In the lab, InGaO3 (C2/m) shows a band gap of 3.3 eV (β-Ga2O3 type, approximate). With TPSS, we obtain for β-InGaO₃ a calculated VBM–CBM gap of 1.82 eV.